DFT results

hydroxylated m-HfO2(-111) with terminal and bridging OH coverages of 2.3 and 2.3 nm⁻², surface O atom (bonded to H and Hf, and to Ga of the adsorbate; 0.1 Å above the adsorbate-free surface's top heavy atom) beside the adsorbed product of the step O-H* + GaEt3 → O-GaEt2* + C2H6, θ = 0.76 nm⁻²
functional: PBEsol ΔSCF on r²SCAN+rVV10 geometries
remark: its lab check passed, but had no case like this; the product may have lower forms
binding energy E_b of the oxygen 1s level with respect to the vacuum level of the surface without adsorbates (calibrated to one measured line): 536.77 eV
binding energy offset of the oxygen 1s photoemission peak from the substrate's own peak: 1.42 eV